According to r²SCAN, Al3Mn2 (210) (No. 213) has a surface energy of 1.5 J/m². At the r2SCAN+rVV10 level, Ga2SeSi (110) (No. 122) shows a surface energy of 0.8 J/m². According to r²SCAN, the (100) surface of Sc3Al5O12 (Ia-3d) has a surface energy of 1.7 J/m². At the r²SCAN level, the (021) surface of Y3Si (Pnma) shows a surface energy of 1.2 J/m².